DFT results

1. Sb₂TeI (R3̄m): r²SCAN+rVV10 hole mass (in the ab plane) 0.55 m_e, hole mass (along c) 0.58 m_e